Calculated properties

DFT-PBEsol run on HfO2 (Pca2₁) doped with Sn at 6.25% of the cation sublattice, stress-free, one quasi-random Hf30Sn2O64 cell (remark: not checked against measurements) finished: K_VRH = 209 GPa, polycrystalline shear modulus in the Hill approximation = 111 GPa
r2SCAN+rVV10 run on polar orthorhombic (Pca21) Hf0.5Zr0.5O2 with Y on 12.5% of the cation sites and compensating vacancies on 3.12% of the O sites, stress-free, one quasi-random Hf14Zr14Y4O62 cell (remark: not checked against measurements) finished: K_VRH = 210 GPa, polycrystalline shear modulus in the Hill approximation = 91 GPa
r2SCAN+rVV10 run on tetragonal (P42/nmc) HfO2 with Al on 6.25% of the cation sites, Ti on 3.12% of the cation sites and compensating vacancies on 1.56% of the O sites, stress-free, one quasi-random Hf29Al2TiO63 cell (remark: not checked against measurements; the tetragonal cell is distorted, and is tetragonal only on average) finished: K_VRH = 213 GPa, polycrystalline shear modulus in the Hill approximation = 80 GPa
DFT-PBEsol run on ZrO2 in the polar orthorhombic Pca2_1 structure doped with Ge at 6.25% of cation sites and containing uncompensated O vacancies at 3.12% of O sites, stress-free, one quasi-random Zr30Ge2O62 cell (remark: not checked against measurements) finished: K_VRH = 163 GPa, polycrystalline shear modulus in the Hill approximation = 89 GPa
r2SCAN+rVV10 run on monoclinic P21/c Hf0.5Zr0.5O2 with 18.8% cation-site In doping and 4.69% of O sites vacant for charge compensation, stress-free, one quasi-random Hf13Zr13In6O61 cell (remark: not checked against measurements) finished: K_VRH = 189 GPa, polycrystalline shear modulus in the Hill approximation = 85 GPa
DFT (r2SCAN) run on ZrO2:(Ga,Ta) in the polar Pca2₁ phase, on 6.25% and 6.25% of cation sites respectively, stress-free, one quasi-random Zr28Ga2Ta2O64 cell (remark: not checked against measurements) finished: K_VRH = 182 GPa, polycrystalline shear modulus in the Hill approximation = 95 GPa
DFT (r2SCAN) run on Pb-doped polar orthorhombic HfO2 (Pca2₁) with Pb on 6.25% of cation sites and charge-compensating vacancies on 3.12% of O sites, stress-free, one quasi-random Hf30Pb2O62 cell (remark: not checked against measurements) finished: K_VRH = 190 GPa, polycrystalline shear modulus in the Hill approximation = 103 GPa
DFT (r2SCAN) run on HfO2 in the polar orthorhombic Pca2_1 structure doped with Sn at 3.12% of cation sites and containing uncompensated O vacancies at 3.12% of O sites, stress-free, one quasi-random Hf31SnO62 cell (remark: not checked against measurements) finished: K_VRH = 206 GPa, polycrystalline shear modulus in the Hill approximation = 109 GPa
hybrid DFT (HSE06) run on Dy-doped polar orthorhombic Hf0.5Zr0.5O2 (Pca2₁) with Dy on 6.25% of cation sites and charge-compensating vacancies on 1.56% of O sites, stress-free, one quasi-random Hf15Zr15Dy2O63 cell (remark: not checked against measurements) finished: K_VRH = 207 GPa, polycrystalline shear modulus in the Hill approximation = 104 GPa
r2SCAN+rVV10 run on polar orthorhombic (Pca21) ZrO2 with Sb on 18.8% of the cation sites and compensating vacancies on 4.69% of the O sites, stress-free, one quasi-random Zr26Sb6O61 cell (remark: not checked against measurements; uncertain, as one strain is very soft) finished: K_VRH = 162 GPa, polycrystalline shear modulus in the Hill approximation = 81 GPa
r2SCAN+rVV10 run on Ga/Nb co-doped tetragonal Hf0.5Zr0.5O2 (P42/nmc) with 12.5% Ga and 12.5% Nb on the cation sites, stress-free, one quasi-random Hf12Zr12Ga4Nb4O64 cell (remark: not checked against measurements; the tetragonal cell is distorted, and is tetragonal only on average) finished: K_VRH = 156 GPa, polycrystalline shear modulus in the Hill approximation = 45 GPa
r2SCAN+rVV10 run on Gd,Ga-codoped polar orthorhombic (Pca2_1) Hf0.5Zr0.5O2 with Gd on 3.12% and Ga on 3.12% of the cation sites and compensating vacancies on 1.56% of the O sites, stress-free, one quasi-random Hf15Zr15GdGaO63 cell (remark: not checked against measurements) finished: K_VRH = 213 GPa, polycrystalline shear modulus in the Hill approximation = 101 GPa
r2SCAN+rVV10 run on polar o-HfO2 co-doped with cation-site Al (12.5%) and anion-site F (6.25%), stress-free, one quasi-random Hf28Al4O60F4 cell (remark: not checked against measurements; a more distorted form of the stress-free polar phase is lower; uncertain, as one strain is very soft) finished: K_VRH = 178 GPa, polycrystalline shear modulus in the Hill approximation = 96 GPa
r2SCAN+rVV10 run on monoclinic (P21/c) Hf0.75Zr0.25O2 with La on 6.25% of the cation sites and compensating vacancies on 1.56% of the O sites, stress-free, one quasi-random Hf23Zr7La2O63 cell (remark: not checked against measurements) finished: K_VRH = 164 GPa, polycrystalline shear modulus in the Hill approximation = 94 GPa
r2SCAN+rVV10 run on P21/c monoclinic Hf0.5Zr0.5O2 with cation-site Nb (12.5%) and anion-site N (6.25%), stress-free, one quasi-random Hf14Zr14Nb4O60N4 cell (remark: not checked against measurements) finished: K_VRH = 199 GPa, polycrystalline shear modulus in the Hill approximation = 100 GPa
DFT (LDA) run on Hf0.5Zr0.5O2 in the polar orthorhombic Pca2_1 structure doped with Ge at 6.25% of cation sites and containing uncompensated O vacancies at 3.12% of O sites, stress-free, one quasi-random Hf15Zr15Ge2O62 cell (remark: not checked against measurements) finished: K_VRH = 165 GPa, polycrystalline shear modulus in the Hill approximation = 99 GPa